Task: estimate the r2SCAN meta-GGA result for the (001) surface of Au-Cu compound Au$_2$Cu (I4/mmm, #139) (slab thickness = 5.7 Å).
Answer: WF 4.9 eV

Task: estimate the HISS result for the (110) surface of Ba-Mg-Ag compound Ba$_4$Mg$_3$Ag (P4/mmm, #123) (slab thickness = 5.9 Å).
Answer: WF 2.3 eV